Calculated properties

PtHfSe2S2 (space group P-3m1) / r²SCAN+D4 / density 7.26 g/cm³ / energy above competing phases 6 meV/atom
K2Mo2O7 (space group P21/c) / r²SCAN+rVV10 / density 4.05 g/cm³ / energy above competing phases 10 meV/atom / cohesive energy 5.34 eV/atom
BaMnGe (space group P4/nmm) / r²SCAN+rVV10 / density 5.59 g/cm³ / energy above competing phases -47 meV/atom / cohesive energy 3.80 eV/atom / states at Fermi level 0.12 per eV per atom
VOs (space group Pm-3m) / r2SCAN / density 14.69 g/cm³ / energy above competing phases 13 meV/atom / cohesive energy 6.72 eV/atom / states at Fermi level 0.76 per eV per atom
KLu2Zn3Ge3 (space group P-6m2) / r2SCAN / density 6.84 g/cm³ / energy above competing phases 34 meV/atom / cohesive energy 3.32 eV/atom / states at Fermi level 0.44 per eV per atom
orthorhombic BaCl2 (space group Pnma) / r2SCAN / density 3.89 g/cm³ / energy above competing phases -2876 meV/atom / cohesive energy 4.49 eV/atom [measured: density = 3.91 g/cm³ (orthorhombic), cohesive energy = 1282 kJ/mol (298 K, enthalpy of atomisation at 298.15 K)]
Th2Te5 (space group I4/mmm) / r²SCAN+rVV10 / density 8.22 g/cm³ / energy above competing phases 183 meV/atom / cohesive energy 4.69 eV/atom / states at Fermi level 0.39 per eV per atom
AlB2P3O12 (space group Cc) / r²SCAN+rVV10 / density 2.17 g/cm³ / energy above competing phases 54 meV/atom / cohesive energy 5.99 eV/atom
chalcopyrite CdSiAs2 (space group I-42d) / r2SCAN / density 5.04 g/cm³ / energy above competing phases -48 meV/atom / cohesive energy 3.07 eV/atom [measured: density = 5.117 g/cm³ (chalcopyrite, X-ray)]
LiAl(CN2)2 (space group C2/c) / r2SCAN / density 2.40 g/cm³ / energy above competing phases 16 meV/atom / cohesive energy 5.58 eV/atom
Zr2TiMoSb2 (space group P-4m2) / PBEsol / density 8.04 g/cm³ / states at Fermi level 0.57 per eV per atom
cubic perovskite RbCdF3 / r2SCAN / density 4.90 g/cm³ [measured: density = 4.971 g/cm³ (perovskite (cubic), 298 K, X-ray)]
ZnAl7 (space group Fm-3m) / r2SCAN / density 3.36 g/cm³ / energy above competing phases 23 meV/atom / cohesive energy 3.31 eV/atom / states at Fermi level 0.31 per eV per atom
Cs2Nb2Se5S (space group P21) / r²SCAN+rVV10 / density 4.89 g/cm³ / cohesive energy 4.37 eV/atom
SbOBr (space group Cmcm) / r²SCAN+D4 / density 5.12 g/cm³ / energy above competing phases 42 meV/atom
Ga2AsSeBr (space group Pmn21) / rev-vdW-DF2 / density 4.71 g/cm³ / energy above competing phases -1 meV/atom
BaGa3Sn (space group I4mm) / r2SCAN / density 6.19 g/cm³ / energy above competing phases 18 meV/atom / cohesive energy 3.23 eV/atom / states at Fermi level 0.23 per eV per atom
Mg3TeO6 (space group R-3) / r2SCAN / density 4.47 g/cm³ / energy above competing phases -49 meV/atom / cohesive energy 4.78 eV/atom [measured: density = 4.45 g/cm³ (single crystal, X-ray density, X-ray diffraction)]
LiGa2Al3 (space group P4/mmm) / r2SCAN / density 3.92 g/cm³ / cohesive energy 3.09 eV/atom / states at Fermi level 0.284 per eV per atom
LaSbO2Cl2 (space group Pm) / r2SCAN / density 5.28 g/cm³ / cohesive energy 4.83 eV/atom
Cs2Ag2Cd (space group Immm) / r2SCAN / density 5.42 g/cm³ / energy above competing phases 75 meV/atom / cohesive energy 1.60 eV/atom / states at Fermi level 0.61 per eV per atom
ThPtBe (space group P-6m2) / r2SCAN / density 12.27 g/cm³ / energy above competing phases 111 meV/atom / cohesive energy 5.95 eV/atom / states at Fermi level 0.88 per eV per atom
Cs3TlCl4 (space group R3m) / r2SCAN / density 3.75 g/cm³ / energy above competing phases 11 meV/atom / cohesive energy 3.13 eV/atom
ScTiB2Cl2 (space group P3m1) / PBEsol / density 3.51 g/cm³ / states at Fermi level 0.31 per eV per atom
TlLaSe2 (space group P63/mmc) / r²SCAN+rVV10 / density 6.56 g/cm³ / energy above competing phases 0 meV/atom / cohesive energy 4.64 eV/atom
Rb3LuGe3O9 (space group C2221) / r2SCAN / density 4.40 g/cm³ / energy above competing phases 17 meV/atom / cohesive energy 4.94 eV/atom
LiMnSe2 (space group P-3m1) / r2SCAN / density 4.81 g/cm³ / energy above competing phases 10 meV/atom / cohesive energy 3.48 eV/atom / states at Fermi level 0.43 per eV per atom
Tl4BaI6 (space group P4/mmm) / r²SCAN+rVV10 / density 6.55 g/cm³ / energy above competing phases 33 meV/atom / cohesive energy 2.92 eV/atom
ScSbS3 (space group Pnma) / r2SCAN / density 3.92 g/cm³ / energy above competing phases 48 meV/atom / cohesive energy 4.29 eV/atom
TiP2S6 (space group Fdd2) / r²SCAN+rVV10 / density 2.25 g/cm³ / energy above competing phases -35 meV/atom / cohesive energy 4.07 eV/atom
CdInAlTe4 (space group I-4) / r²SCAN+rVV10 / density 5.41 g/cm³ / energy above competing phases 8 meV/atom / cohesive energy 3.04 eV/atom
NaIn3O2F6 (space group P-3m1) / r2SCAN / density 4.86 g/cm³ / energy above competing phases 60 meV/atom / cohesive energy 4.14 eV/atom